Al0.9Ge0.1O1.55 on a germanium substrate by r2SCAN meta-GGA (remark: a learned potential made the glass; this method failed its lab check) -> mass density of the insulator 3.108 g/cm³, electronic dielectric constant of the gate insulator 2.696
Zr5Ga2Si in I4/mcm, #140 by r2SCAN meta-GGA -> magnetic Curie temperature 157 K, mean-field estimate of the ordering temperature 333 K, Weiss temperature 317 K